Simulation summary

the gas-phase reaction Nb((CH3)3CN)(N(CH3)2)3 → Nb(CH3C(CH3)N)(N(CH3)2)3 + CH3 by ωB97M(2)//PBE0-D3(BJ) (remark: not checked against measurements) => reaction enthalpy Δ_rH at T = 298 K 302.1 kJ mol⁻¹